DFT results

Q: What does HSE06 ΔSCF on r2SCAN+rVV10 geometries give for an O atom (bonded to C and Al, and to Al of the surface) of intact adsorbed AlMe2(OiPr) on amorphous Al2O3 with 7.2 OH groups/nm² (adsorption density 0.90 nm⁻²) (remark: not checked against measurements; one small patch, and a learned potential made the glass; the surface is metastable, as it has a lower form; a bond of the surface opens)?
A: The O 1s core-level shift with respect to O bound to C and Al in gaseous dimethylaluminum isopropoxide is 0.36 eV.

Q: What does r2SCAN ΔSCF on HSE06 geometries give for an O atom (bonded to 2 Si at 1.65 to 1.67 Å with an angle of 145°; 3.5 Å from the defect's centre; 1.2 Å into the amorphous SiO2 from the Si/SiO2 interface at the channel's lower face) at a Si dangling bond (backed by three Si) (charge +1; 0.8 Å into the Si from the Si/SiO2 interface at the channel's lower face) in a stack of HfO2/nitrided SiO2 on Si(001) (remark: atoms' shifts narrowly missed their lab check; one small model of the interface)?
A: The O 1s core-level shift (CLS) referenced to the same atom in the defect-free cell is -0.10 eV.

Task: estimate the HSE06 ΔSCF on r2SCAN geometries result for an O atom (neighbours Ga at 1.84 Å (which has 5 O), Ga at 1.85 Å (4 O), Ga at 1.94 Å (5 O), Ga at 2.30 Å (5 O)) in amorphous Ga-Zn oxide (Ga:Zn = 5:1) (defect-free, quenched sample 2) (remark: not checked against measurements; a learned potential made the glass).
Answer: E_B(O 1s) − ⟨E_B(O 1s, defect-free film)⟩ -0.04 eV

Task: estimate the r2SCAN ΔSCF result for the O–O complex (O_i–O_i) in monoclinic InGaZnO4 (IGZO) [P2/m, #10] (Ga and Zn ordered in rows, charge -2, on the O site with 2 Ga at 1.89 to 1.90 Å and 2 Zn at 1.99 to 2.34 Å, atom: O with 1 O at 1.50 Å, 1 Ga at 1.91 Å and 2 Zn at 2.08 to 2.23 Å, part of the defect) (remark: such values missed their lab check).
Answer: O 1s binding energy minus its site-averaged value in the defect-free lattice 0.84 eV, initial-state O 1s binding-energy shift with respect to the O site average in the pristine crystal 0.59 eV and final-state contribution to the O 1s core-level shift relative to the average over O sites in the perfect crystal 0.25 eV

Task: estimate the HSE06 ΔSCF on r2SCAN+rVV10 geometries result for an O atom (in C3H11HfO3Si; bonded to Si and Hf) of the adsorbed product of the step Hf-O-H* + SiMe3(NMe2) → Hf-O-SiMe3* + HNMe2 (earlier: HfCl4 binds at O-H and loses Cl as HCl, then H2O replaces the grafted group's Cl with OH, releasing HCl (three times)) on α-cristobalite SiO2(101) with 4.9 single silanols per nm² (coverage 0.61 per nm²) (remark: not checked against measurements; the product may have lower forms).
Answer: O 1s binding energy shift relative to O bonded to 2 H in gas-phase H2O -3.38 eV

Q: What does HSE06 ΔSCF give for an O atom (bonded to 3 Hf at 2.02 to 2.11 Å; 2.3 Å from the defect's centre; 1.2 Å into the amorphous HfO2 from the interface) at interstitial H (charge -1; 3.0 Å into the amorphous HfO2 from the interface) in a stack of amorphous HfO2 on amorphous SiO2 (remark: atoms' shifts narrowly missed their lab check; one small model of the interface)?
A: The O 1s XPS peak shift toward higher binding energy from the average position inside the amorphous HfO2 before the defect is introduced is -0.01 eV.

Q: What does HSE06 ΔSCF on r2SCAN geometries give for an O atom (neighbours Ga at 1.83 Å (which has 4 O), Ga at 1.85 Å (4 O), In at 2.19 Å (6 O)) in amorphous In-Ga-Zn oxide (In:Ga:Zn = 2:3:1) (defect-free, quenched sample 1) (remark: not checked against measurements; a learned potential made the glass)?
A: The E_B(O 1s) − ⟨E_B(O 1s, defect-free film)⟩ is 0.42 eV.

Q: What does PBEsol ΔSCF on r2SCAN+rVV10 geometries give for an O atom (in Cl3MoO; bonded to Mo) of the adsorbed product of the step O-H* + MoOCl4 → O-MoOCl3* + HCl on hydroxylated monoclinic HfO2(-111), with 2.3 terminal OH and 2.3 bridging OH per nm² (coverage 0.76 per nm²) (remark: not checked against measurements; the product may have lower forms; less sure, as electrons probably drifted into a level that the hole pulls down)?
A: The O 1s core-electron binding energy shift (ΔCEBE) relative to O bound to Mo in an isolated MoOCl4 molecule is -2.98 eV.